Simulation summary

Calculations on a Zn atom (bonded to 5 O; to 4 O without the defect; 3.83 Å from the defect) at interstitial H (charge -1; as H on metal; nearest metals Zn at 1.8 Å, In at 1.9 Å, Zn at 2.5 Å, In at 3.4 Å and Zn at 3.5 Å) in melt-quenched amorphous InGaZnO4 (quench rate 3 K/ps) with DFT-r2SCAN (remark: not checked against measurements; a learned potential made the glass; usually not the lowest form at this charge; includes a lasting rearrangement of the glass; without the cell's charged background, about 0.2 eV higher per unit of positive charge; with the core hole its sign may differ) yield an initial-state Zn 1s core-level binding energy shift relative to the Zn average in the defect-free film of 0.00 eV and an initial-state chemical shift of the Zn 1s XPS binding energy from the same atom's defect-free value of 0.00 eV.